Computed values

formula; space group; system; theory; remark; result
La4Ga6O15; Ima2, No. 46; -; r2SCAN; -; "density 5.94 g/cm³; energy above competing phases 12 meV/atom; cohesive energy 5.79 eV/atom"
Li5YS4; Immm, No. 71; -; r2SCAN+rVV10; -; computed least direct gap 2.88 eV
Hf3TaN2; Cmcm; (201) surface; r2SCAN; -; work function 3.36 eV
scheelite LiLuF4; -; -; r2SCAN0; -; static dielectric constant 7.2
MgZn2BeO4; I-42m, No. 121; -; r2SCAN; -; "lattice thermal conductivity along a at 300 K by the Boltzmann equation in r2SCAN 30.22 W/(m K); lattice thermal conductivity along b at 300 K by the Boltzmann equation in r2SCAN 30.22 W/(m K); lattice thermal conductivity along c at 300 K by the Boltzmann equation in r2SCAN 26.21 W/(m K); free path beyond which half of the heat is carried at 300 K by the Boltzmann equation in r2SCAN 82.4 nm; mean lattice thermal conductivity with one isotope of each element at 300 K by the Boltzmann equation in r2SCAN 31.32 W/(m K); share of the heat-carrying phonons' scattering that is by four-phonon collisions at 300 K by the Boltzmann equation in r2SCAN 4.8 %"
Fe10Al6B; P-31m; (11-22) surface; r2SCAN; -; surface energy 2.05 J/m²
LaY2OsSi2; Pnma, No. 62; -; r2SCAN; -; formation energy -0.65 eV per atom
cobaltite (CoAsS); -; -; r2SCAN; -; electronic permittivity by r2SCAN 18.46
LaNi4Pt; Cmmm; -; r2SCAN; -; "density 10.58 g/cm³; energy above competing phases -22 meV/atom; cohesive energy 5.15 eV/atom; states at Fermi level 0.68 per eV per atom"
Dy4Te3S4; C2/m, No. 12; -; HSE06; 4f levels left out; computed band gap 2.08 eV
YRhGe2; Cmcm, No. 63; -; r2SCAN; -; "shear modulus 32 GPa; Young's modulus 87 GPa"
Mn4Fe3Al; Immm, No. 71; -; r2SCAN; -; bulk modulus 112 GPa
Y2Ir2Sn; P4/mbm, No. 127; -; r2SCAN+rVV10; -; "shear modulus 39 GPa; Young's modulus 106 GPa"
BaCaSn; Pnma, No. 62; -; Boltzmann equation in r2SCAN; -; "share of the lattice thermal conductivity that is tunnelling between modes at 300 K by the Boltzmann equation in r2SCAN 5.00 %; ratio of the best direction's lattice thermal conductivity to the worst's at 300 K by the Boltzmann equation in r2SCAN 1.19; lattice thermal conductivity in its worst direction at 300 K by the Boltzmann equation in r2SCAN 1.50 W/(m K); mean width of the phonons, as a share of their frequency, at 300 K by the Boltzmann equation in r2SCAN 1.40 %; mean lattice thermal conductivity at 300 K by the Boltzmann equation in r2SCAN 1.59 W/(m K)"
CsCl-type RuSi; -; element: Ru; r2SCAN, calibrated; -; isomer shift of ⁹⁹Ru -0.45 mm/s
LiNbN2; Pnma, No. 62; (0 1 0) surface; r2SCAN; -; ionization energy 5.39 eV